Simulation summary

Compound & Space group & System & Theory & Remark & Result \\
\hline
the reaction Ru(C6H6)* → Ru(cyclo[CCHCHCHCHCH])* + H* on Ru(0001) & - & - & harmonic transition-state theory on r2SCAN+rVV10//rev-vdW-DF2 & the same calculation in rev-vdW-DF2 missed its lab check on barriers; an adsorbate's ring lies on the surface, and has nearly left its metal & log10 of the backward rate constant in s⁻¹ (300 °C, per site at unit coverages) 0.5 \\
one H₂O impurity, intact or dissociated to a hydroxyl pair, in a-In-Zn-O (In:Zn = 2:1) & - & mean over sites beside voids & DD-PBE0 & a learned potential made the glass; not checked against measurements, and a related check on crystals missed & energy as two hydroxyls less that as the whole molecule -0.64 eV \\
hexagonal La2O3 & P-3m1 & C on La's site, net spin 1 μB at charge 0 and 0 μB at charge -1, in a metastable form at charge 0 & r2SCAN + one-dimensional multiphonon theory with HSE06 coupling & it has rearranged away from the named sites; one charge is never the lowest (negative U); one vibration describes it poorly; the host also self-traps holes; from an extrapolated curve; other routes probably dominate; such values missed their lab check badly, and real capture can be far faster & direct multiphonon capture cross-section at 300 K (hole capture at charge -1) 7e-16 cm² \\
monoclinic HfO2 & P21/c & Se on O's site, charge -1, spin 1/2, on the O site with 3 Hf at a mean 2.08 Å, about C1 symmetry, nucleus: O with 3 Hf at 2.03 to 2.18 Å, 2.18 Å from the atom with the most spin & PBEsol on HSE06 geometries & - & isotropic ¹⁷O hyperfine coupling a -1.98 MHz; axial ¹⁷O hyperfine coupling b (A∥ = a + 2b) -1.77 MHz; quadrupole coupling eQVzz/h of ¹⁷O 1.39 MHz; net spin on the atom (in its Voronoi cell) 0.045 electrons \\
Ta(NtBu)(NEt2)3 adsorbed on bare GaAs(110) & - & coverage 0.55 per nm², intact & r2SCAN+rVV10 & - & shortest bond from adsorbate N to surface Ga 2.12 Å; largest change in Ta-N bond length on adsorption 0.194 Å; largest change in C-N bond length on adsorption 0.037 Å \\
a-In–Ga–Zn–O with cation ratio In:Ga:Zn = 4:1:1 & - & In atom (bonded to 4 O; to 5 O without the defect; 2.47 Å from the defect) at an O vacancy (charge 0; the missing O was bonded to 4 In; nearest metals In at 2.0 Å, In at 2.1 Å, In at 2.5 Å, In at 2.7 Å and Ga at 3.4 Å) & r2SCAN & such values missed their lab check, which had only other elements; a learned potential made the glass & quadrupole coupling C_Q of ¹¹⁵In -262 MHz; field-gradient asymmetry η 0.61 \\
TiCl4 adsorbed on Si-terminated C54-TiSi2(111) precovered with 5.9 I per nm² & - & 1.36 nm² cell & rev-vdW-DF2 & the layer has a lower arrangement that the search missed & longest Ti-Cl bond length within the adsorbate 2.19 Å \\
rutile GeO$_2$ & P4$_2$/mnm & Ir-for-Ge substitution, charge +1, spin 1, about D2h symmetry, nucleus: Ge with 6 O at 1.87 to 1.95 Å, 3.47 Å from the atom with the most spin, mean of 4 alike & DD-PBE0 on HSE06 geometries & - & quadrupole coupling eQVzz/h of ⁷³Ge 19.3 MHz; net spin on the atom (in its Voronoi cell) -0.001 electrons \\
amorphous In-Ga-Zn oxide (In:Ga:Zn = 1:4:1) & - & In atom (neighbours O at 2.09, 2.11, 2.15, 2.23 and 2.25 Å; nearest metal Zn at 3.19 Å; 4.91 Å from the defect) at an O vacancy holding one H (charge 0; as H on metal; the missing O was bonded to 1 In and 2 Ga; nearest metals Ga at 1.7 Å, Ga at 1.9 Å, In at 2.4 Å, Ga at 3.4 Å and Zn at 3.5 Å) & HSE06 on r2SCAN geometries & a learned potential made the glass; it may ionize in a larger cell; this form is never the stable one in HSE06 & net s spin on the atom (in its PAW sphere) 0.007 electrons; net p spin on the atom (in its PAW sphere) 0.002 electrons; net d spin on the atom (in its PAW sphere) 0.002 electrons \\
hydroxylated α-cristobalite SiO$_2$(101) (single silanols, 4.9 OH/nm²) & - & band of the torsion of OH bonded to Si (the 2nd highest in wavenumber of 3 such; one mode per cell) at the reacting site after the step Si-O-H* + HfCl4 → Si-O-HfCl3* + HCl (earlier: SiCl4 binds at O-H and loses Cl as HCl, then H2O replaces the grafted group's Cl with OH, releasing HCl (three times)), 1.6 nm² cell & r2SCAN+rVV10 & not checked against measurements; the product may have lower forms; less sure, as it couples to atoms that were held & infrared intensity (per cell, field normal to the surface) 3.7 km/mol \\
SiMe3(NMe2) adsorbed on GaN(10-10), with one NH2 on each top Ga and one H on each top N & - & coverage 1.01 per nm², intact & rev-vdW-DF2//r2SCAN+rVV10 & not checked against measurements & adsorption energy (negative if bound) -0.51 eV \\
clean W(110) surface & - & surface W atom (bonded to 10 W, and to C and Cu of the adsorbate; level with the adsorbate-free surface's top heavy atom) beside the adsorbed product of the step Cu(acac)2 → Cu(acac)* + acac*, coverage 0.88 per nm² & RPBE ΔSCF on r2SCAN+rVV10 geometries & its lab check passed, but had no case like this; the product may have lower forms & core-level W 4f7/2 binding energy (from the Fermi level, calibrated to one measured line) 31.20 eV; core-level W 4f7/2 binding-energy shift (relative to the substrate's own line) -0.19 eV \\